Computed values

Titanium substituting for aluminum (TiAl) in AlN (net charge +1 e) was studied in r²SCAN, where its shortest Ti–N distance around Ti (×3) equals 1.92 Å, its radial force constant k_r between Ti and each of its 3 nearest N neighbours equals 13.6 eV/Å², its distance between Ti and its 4th closest N neighbour equals 1.93 Å and its Ti–N stretching force constant for the 4th nearest N atom equals 11.6 eV/Å².